crystal  space group  method  net magnetization [μ_B/atom]
monoclinic Cs2UCl5F  Cm, monoclinic  r2SCAN+U  0.22
Cs$_2$LiCdF$_6$  Fm$\bar{3}$m  r²SCAN  0.10